Q: What does r²SCAN+rVV10 give for an Al interstitial in orthorhombic antimony triselenide?
A: The nearest-neighbour distance d_NN of Al (neighbour: Se), charge +3 is 2.36 Å and the nearest-neighbour distance d_NN of Al (neighbour: Se), charge +1 is 2.37 Å.